Computed values

When NiCu (#187) is calculated with optB88-vdW (remark: doubtful), the net spin moment is 0.06 μB per atom.